Task: estimate the rVV10 result for SnBrI3 (space group P21).
Answer: volume per atom 43 Å3/atom